DFT results

With SevenNet-l3i5+D3(BJ) (machine-learned potential), we obtain for CdZn4Te5 (space group R3m, rhombohedral) a wavenumber of the lowest-lying optical phonon at the Brillouin zone centre (negative if imaginary) of 22.66 1/cm.